First-principles data

compound & space group & case & functional & remark & result \\
\hline
Pt3SSe5 & No. 156 & cell parameters taken from Sn3SSe5 & rev-vdW-DF2 & - & mean distance to the nearest neighbour 2.539 Å; mean distance from the Pt site to its 6 nearest neighbours 2.542 Å \\
Sn2ZnO3 & C2/m & - & r2SCAN meta-GGA & - & calculated smallest direct gap 1.984 eV \\
BaYCuCoO5 & No. 99 & ε_[100] = +2%, uniaxial & DFT (PBEsol) & doubtful & magnetic moment 0.02 μB per atom \\
TaW2MoS8 & No. 187 & - & PBE+D3(BJ) & - & formation energy -1.01 eV per atom \\